Calculated properties

- hexagonal CaCdSn in P-62m, shear strain of +2.25% between the [11-20] and [1-100] directions: DFT (LDA) ⟨d_NN⟩ 2.956 Å, min. Sn–1NN distance 2.827 Å, maximum first-shell Sn–neighbour separation r_max 3.194 Å
- cubic SrCdDySbO6 in F-43m: DFT-PBE E_f -2.07 eV per atom
- orthorhombic HfSiO4 in Cmmm, same cell size and shape as TiSiO4: DFT-PBEsol lowest zone-center optical phonon frequency (negative if imaginary) -81.12 cm^-1, ε_∞ (isotropic average) 4.294 [experimental value: unstrained HfSiO4 (phase not stated): electronic permittivity = 3.8]
- orthorhombic TiHf2Si6 in C222: PET-OMAD-S (machine-learned potential) bulk modulus K 135 GPa
- B2 NiMn in Pm-3m: rSCAN calculated band-gap energy 0.00 eV [experimental value: NiMn (L1_0, P4/mmm): band gap = 0 eV (a metal, no gap)]
- hexagonal WSiC2 in P6_3mc, uniaxially strained by -4.5% along [0001]: LAK density of states within about 0.2 eV of the Fermi energy 0.427 states/eV per atom
- Na2BiSbO6 in R3, +1% biaxial strain in the (0001) plane, other dimensions held: DFT-r2SCAN (remark: doubtful) m_h* (harmonic average over directions) 5.623 m0
- rhombohedral ordered Hg3P0.5As1.5 in R-3m: DFT-PBEsol crystal density 9.393 g/cc, ⟨d_NN⟩ 2.690 Å, length of lattice vector a 8.732 Å, lattice parameter c 11.72 Å, average of the 4 shortest interatomic distances from the Hg site 2.768 Å